Computed values

With SevenNet-0+D3(BJ) (machine-learned potential), we obtain for Hf5SiN8 (space group F-43m) an isotropic aggregate V_P of 5.931 km s⁻¹, an isotropic aggregate V_S of 3.046 km s⁻¹ and a Debye temperature (elastic) of 441.3 K.

With PW91, we obtain for D019 WCo3 (remark: doubtful: it includes the strain energy of another functional's geometry) an E_form of -0.06 eV/atom.

Calculations on PbCaZr2O6 (space group Cmmm) with DFT-PBE yield a volume of 14.0 Å3/atom.

Calculations on CuInGeSe4 (space group I-4, #82) (ε_biax = +2% in the (001) plane) with PBE+D3(BJ) yield an energy relative to the unstrained structure of 2.183 meV per atom and an average in-plane normal stress (+ tensile, − compressive) of 0.701 GPa.

With PET-OMat-S (machine-learned potential), we obtain for Fe2CoNi (space group P4/mmm, #123) (ε_biax = -0.5% in the (100) plane) a volume of 11.4 Å3/atom.

Calculations on Mg2CdZnSe4 (space group P4mm, #99) with RPBE yield an E_form of -0.84 eV/atom.

With DFT-PBEsol, we obtain for Li2TaNbO6 (space group C2, #5) (uniaxial strain ε = -0.5% along [001]) a longest O bond length in the first coordination shell of 2.079 Å and a mean ε_trans of -0.012 %.

Calculations on IrCoSi2 (space group P21, #4) with DFT-PBE yield a B_0 of 236 GPa.